hexagonal LaIr3B2 [P6/mmm, No. 191] (r2SCAN lattice parameters and atomic positions) was studied in LAK, where its product of bulk resistivity and electron mean free path for current along a, with constant mean free path equals 24.6 ×10⁻¹⁶ Ω m², its product of bulk resistivity and electron mean free path for current along c, with constant mean free path equals 13.6 ×10⁻¹⁶ Ω m² and its resistivity × mean free path (constant MFP, based on direction-averaged conductivity) equals 19.4 ×10⁻¹⁶ Ω m².

Within ωB97X-D3(BJ), gaseous BHMeCl⁻ (doublet, anion of: chloro(methyl)borane) (remark: the ion is at best metastable) is found to have a Hirshfeld charge on B of -0.24 e, a net Hirshfeld charge on the single-atom hydrogen ligand of the central boron of -0.14 e, a Hirshfeld charge of the methyl ligand of -0.28 e, a Hirshfeld charge on Cl of -0.34 e, an unpaired spin population on boron from Hirshfeld analysis of 0.70 and a Hirshfeld ρ_s of the terminal H at the central B of 0.06.

Within rev-vdW-DF2, NH2 adsorbed on the (110) face of molybdenum already covered with 1.7 cyclopentadienyl ligands per square nanometer (A = 1.75 nm²) (remark: this method missed its lab check on clean surfaces) is found to have a formation energy with NH3(g) and H2(g) as reference states of -1.16 eV.

Within DFT-r2SCAN, an O atom (bonded to 2 Ga and 1 Zn; 3.66 Å from the defect) at an O vacancy holding one H (charge -1; as H on metal; the missing O was bonded to 1 In and 2 Zn; nearest metals Zn at 1.9 Å, In at 2.2 Å, Zn at 2.4 Å, Ga at 3.0 Å and Zn at 3.5 Å) in amorphous InGaZnO4 (remark: not checked against measurements; a learned potential made the glass; metals trap two of the electrons, and in HSE06 such forms are almost never as stable as charge +1; without the cell's charged background, about 0.2 eV higher per unit of positive charge; with the core hole its sign may differ) is found to have an initial-state contribution to the O 1s binding energy shift from the average over O atoms in the defect-free film of 0.12 eV and an initial-state O 1s core-level binding energy shift relative to the same atom in the defect-free structure of 0.00 eV.

an isolated system of one neutral selenium atom and one neutral indium atom (lowest state found, φ defined by V(r) = (Z_1Z_2e²/4πε_0r)φ(r)) was studied in scalar-relativistic r2SCAN (remark: not checked against measurements), where its Coulomb screening function at an internuclear distance of 0.3 Å equals 0.125, its Coulomb screening function at an internuclear distance of 0.35 Å equals 0.0989, its Coulomb screening function at an internuclear distance of 0.45 Å equals 0.0635, its Coulomb screening function at an internuclear distance of 0.5 Å equals 0.0506, its Coulomb screening function at an internuclear distance of 0.6 Å equals 0.0339 and its Coulomb screening function at an internuclear distance of 0.7 Å equals 0.0237.

AlN (wurtzite), Mg content 25% and Si content 25% of cation sites (fully relaxed, single Al24Mg12Si12N48 SQS, single domain) was studied in DFT-PBEsol (remark: the same calculation in r2SCAN+rVV10 missed its lab check), where its piezoelectric coefficient d33 equals 6.8 pm/V, its piezoelectric coefficient d31 equals -2.8 pm/V, its piezoelectric coefficient d15 equals -3.1 pm/V and its d33,f of a substrate-clamped film along the c axis equals 4.96 pm/V.

Within harmonic transition-state theory on r2SCAN+rVV10//rev-vdW-DF2, scission of surface-bound Zn(C2H5)Cl into surface-bound ZnCl and C2H5 on Rh(111) (remark: the same calculation in rev-vdW-DF2 missed its lab check on barriers; only an estimate, as no saddle converged; the slab's lower magnetic state isn't used; a reactant or product has no intact minimum) is found to have a log10 of the reverse rate constant in s⁻¹ at 300 °C, per site at unit coverages of 8.0.

Within DFT (LDA), wurtzite AlN with Mg on 16.7% of the cation sites and Ti on 16.7% of the cation sites ((0001) film at +2% biaxial strain, one quasi-random Al32Mg8Ti8N48 cell, single domain) (remark: not checked against measurements) is found to have a piezoelectric stress coefficient e33 of 2.99 C/m2, a piezoelectric stress coefficient e31 of -0.60 C/m2, a piezoelectric stress coefficient e15 of -0.15 C/m2 and an e31,f piezoelectric coefficient of a substrate-clamped film of -2.86 C/m2.

Within r2SCAN on r2SCAN+rVV10 geometries, a surface Co atom (bonded to 9 Co, and to Cl and Mo of the adsorbate; 0.2 Å above the adsorbate-free surface's top heavy atom) beside reacted MoOCl4 (split into Cl2MoO (on Co) and 2 × Cl (on Co)) on pristine cobalt (0001) substrate (adsorbate coverage of 1.19 per nm²) (remark: other products may be lower) is found to have a ground-state q_Bader(Co) of 0.11 e, a Bader charge of Co with the core hole (hole charge included) of 0.00 e, an on-site spin magnetic moment μ_s of Co (ground state, no core hole) of 1.79 μB and a local spin moment of Co in the presence of the core hole of 0.44 μB.

Within optB88-vdW//rev-vdW-DF2, Al(CH3)2Cl adsorbed on Cu(111) (remark: the same calculation in rev-vdW-DF2 missed its lab check on binding energies) is found to have a harmonic-oscillator adsorption free energy at 10 Pa, 200 °C of 0.20 eV, a harmonic-oscillator adsorption free energy at 10 Pa, 300 °C of 0.46 eV and a harmonic-oscillator adsorption free energy at 10 Pa, 400 °C of 0.72 eV.

Within LAK ΔSCF on r2SCAN geometries, an In atom (neighbours O at 2.19, 2.20, 2.24, 2.24 and 2.24 Å; H at 1.85 Å; nearest metal In at 3.28 Å; 1.85 Å from the defect) at interstitial H (charge -1; as H on metal; nearest metals In at 1.9 Å, In at 2.3 Å, In at 2.9 Å, Ga at 3.1 Å and Ga at 3.4 Å) in amorphous oxide with a metal composition of In:Ga:Zn = 10:1:1 (remark: not checked against measurements; a learned potential made the glass; usually not the lowest form at this charge; without the cell's charged background, about 0.2 eV higher per unit of positive charge) is found to have a ΔE_B(In 3d) with respect to the pristine-film In average of -0.04 eV.

Within transition-state theory on HSE06-D3(BJ)//r2SCAN+rVV10, the reaction O-H* + HfCpCl3 → O-Hf(C5H5)Cl2* + HCl (HfCpCl3 = trichloro(cyclopentadienyl)hafnium) on Cu2O(100) with 5.6 bridging OH/nm² (model of native copper oxide) (1.43 nm² surface unit cell, gas-phase pressure of 10 Pa) (remark: r2SCAN+rVV10 missed its lab check on sticking probabilities; includes a rearrangement of the surface) is found to have a log10 of the site-normalized net reaction rate in s⁻¹ at 150 °C, with competing channels neglected of 4.1, a log10 of the site-normalized net reaction rate in s⁻¹ at 250 °C, with competing channels neglected of 4.1, a log10 of the site-normalized net reaction rate in s⁻¹ at 350 °C, with competing channels neglected of 4.0 and a log10 of the site-normalized net reaction rate in s⁻¹ at 450 °C, with competing channels neglected of 3.8.

Within r2SCAN+rVV10, a free-standing (100) film of 8 cation layers cut from tetragonal (P42/nmc) HfO2 (indexed on a 3.6 × 3.6 × 5.2 Å cell, with 3 HCl taken up on each face per 37 Å² cell) (remark: not checked against measurements; some molecules are loosely bound and turn easily; sensitive to the arrangement of H; the k-mesh can miss a band edge) is found to have an E_vac − E_CBM(bulk) averaged over both faces of 3.26 eV.

Within ωB97M-V//ωB97X-D3(BJ), the gas-phase dissociation Hf(SiH3)(OMe)3⁻ → Hf(SiH3)(OMe)2⁻ + OCH3 (remark: not checked against measurements; the ion is at best metastable; a dipole-bound anion wouldn't show in this basis) is found to have a ΔE_diss(0 K) of 4.65 eV.

the vapor-phase conversion of TiCl4 and AlI3 into TiCl3I and AlClI2 by exchange of ligands was studied in collision-limit rate theory on PBE0-D3(BJ)//ωB97X-D3(BJ) (remark: not checked against measurements; no saddle was found, and the real rate may be far lower), where its upper limit to log₁₀ k at 100 °C (high-pressure limit, k in cm³ molecule⁻¹ s⁻¹) equals -9.8, its upper limit to log₁₀ k at 200 °C (high-pressure limit, k in cm³ molecule⁻¹ s⁻¹) equals -9.7, its upper limit to log₁₀ k at 300 °C (high-pressure limit, k in cm³ molecule⁻¹ s⁻¹) equals -9.7 and its upper limit to log₁₀ k at 400 °C (high-pressure limit, k in cm³ molecule⁻¹ s⁻¹) equals -9.6.

A surface O atom (bonded to H and Al, and to Zn of the adsorbate; 0.2 Å below the adsorbate-free surface's top heavy atom) beside reacted ZnEt2 (split into C2H5Zn (on O) and C2H5 (on Al)) on Al2O3 (amorphous, 7.2 surface OH per nm²) (adsorbate coverage of 0.45 per nm²) was studied in r2SCAN ΔSCF on r2SCAN+rVV10 geometries (remark: its lab check passed, but had no case like this; one small patch, and a learned potential made the glass; the surface is metastable, as it has a lower form; other products may be lower), where its O 1s BE (vs. E_vac of the adsorbate-free surface, one-point calibration to experiment) equals 537.20 eV, its ΔE_B(O 1s) relative to the substrate line equals 1.17 eV, its initial-state term of ΔE_B(O 1s) relative to the substrate line equals 0.42 eV and its O 1s core-level shift from the substrate line (final-state part only) equals 0.75 eV.